Co3 Ge4 Ru1 Y2 [P-4m2]; r²SCAN; mass density: 7.647 g cm⁻³; average nearest-neighbour interatomic distance: 2.502 Å; unit-cell edge length a: 4.054 Å; c-axis lattice parameter: 9.858 Å; mean Y-site bond distance (CN = 22): 3.372 Å
Pt5 Sb1 Sc1 [P4/mmm]; r²SCAN; mass density: 15.67 g cm⁻³; average nearest-neighbour interatomic distance: 2.722 Å; unit-cell edge length a: 4.021 Å; c-axis lattice parameter: 7.486 Å; mean Sb-site bond distance (CN = 8): 2.687 Å
rutile SnO2 [P4_2/mnm]; PBEsol; mass density: 6.829 g cm⁻³; average nearest-neighbour interatomic distance: 2.067 Å; unit-cell edge length a: 4.773 Å; c-axis lattice parameter: 3.217 Å; mean Sn-site bond distance (CN = 6): 2.071 Å [experimental value: density 7 g/cm³ (288 to 298 K), a = 4.74, c = 3.188 Å (rutile)]
C16H48Ge4Al2P2 [P-1]; HSE06+D3; mass density: 1.476 g cm⁻³; average nearest-neighbour interatomic distance: 1.196 Å; unit-cell edge length a: 9.058 Å; b-axis length: 9.353 Å; c-axis lattice parameter: 9.670 Å; mean Al-site bond distance (CN = 2): 1.971 Å
full-Heusler FeCo2Ge, (110)-plane biaxial strain: -1%; r²SCAN; mass density: 8.939 g cm⁻³; average nearest-neighbour interatomic distance: 2.444 Å; shortest Fe–X distance (X in the first shell): 2.445 Å; longest center-to-vertex distance in the Fe coordination polyhedron: 2.473 Å; strain perpendicular to the (110) plane: 0.728 %
Ag2 Ga2 La3 Ni1 Sn1 [Cm]; r²SCAN; mass density: 7.532 g cm⁻³; average nearest-neighbour interatomic distance: 2.864 Å; unit-cell edge length a: 15.10 Å; b-axis length: 8.416 Å; c-axis lattice parameter: 7.593 Å; angle β between the conventional lattice vectors a and c: 119.8 degrees
Hf3 Ir1 [Pm-3n]; r²SCAN; mass density: 15.88 g cm⁻³; average nearest-neighbour interatomic distance: 2.748 Å; unit-cell edge length a: 5.339 Å; mean Hf-site bond distance (CN = 14): 3.103 Å
Mg3 Se4 Te2 Zn3 [P3m1]; PBEsol; mass density: 4.428 g cm⁻³; average nearest-neighbour interatomic distance: 2.528 Å; unit-cell edge length a: 4.194 Å; c-axis lattice parameter: 20.68 Å; mean Zn-site bond distance (CN = 4): 2.538 Å
Ca1 Pb1 Sn4 [Immm]; r²SCAN; mass density: 7.163 g cm⁻³; average nearest-neighbour interatomic distance: 3.155 Å; unit-cell edge length a: 5.297 Å; b-axis length: 6.554 Å; c-axis lattice parameter: 9.645 Å; mean Pb-site bond distance (CN = 10): 3.427 Å
ordered SrTe0.25Se0.75 [Imma]; HSE06; mass density: 4.560 g cm⁻³; average nearest-neighbour interatomic distance: 3.131 Å; unit-cell edge length a: 6.392 Å; b-axis length: 6.395 Å; c-axis lattice parameter: 25.48 Å
S6 Sn1 W1 Zr1 [Cm]; r²SCAN+D3(BJ); mass density: 5.083 g cm⁻³; average nearest-neighbour interatomic distance: 2.468 Å; unit-cell edge length a: 13.14 Å; b-axis length: 3.506 Å; c-axis lattice parameter: 8.592 Å; angle β between the conventional lattice vectors a and c: 104.7 degrees
Cr1 Sn2 [P6_222]; r²SCAN; mass density: 7.140 g cm⁻³; average nearest-neighbour interatomic distance: 3.079 Å; unit-cell edge length a: 5.381 Å; c-axis lattice parameter: 8.051 Å; mean Sn-site bond distance (CN = 10): 3.106 Å